compound, symmetry, method, mean atomic volume [Å^3/atom]
Ta5O7, I-4m2, DFT (r2SCAN), 12